DFT (r2SCAN) predicts that the (010) facet of ordered TaAs0.5P0.5 in Imm2 (3.4 Å film) has an EA of 4.81 eV.
DFT-PBEsol gives the (010) facet of Cd3S2Se in Imm2 (12.6 Å film) an EA of 4.54 eV.
PBE+D3 gives an atomically thin sheet of indium oxychloride in Pmmn (2 layers) an EA of 5.22 eV.
DFT-PBEsol gives the (110) facet of chalcopyrite copper indium diselenide (8.2 Å film) an EA of 4.39 eV. As measured, CuInSe2 (I-42d) has an electron affinity of 4.58 eV.
rev-vdW-DF2 gives an atomically thin sheet of GeBi2Te4 in R-3m (2 layers) an EA of 4.42 eV.
DFT-PBE predicts that the (110) surface of BNbO4 in I41/amd (6.7 Å film) has an EA of 5.15 eV.
DFT (LDA) gives an atomically thin sheet of boron nitride in P-6m2 (2 layers) (remark: doubtful) an EA of 1.86 eV. When BN (cubic, F-43m) is measured, the electron affinity is -0.3 eV.
PW91 gives the (10-10) facet of SrNaAs in P-62m (13.5 Å film) an EA of 2.30 eV.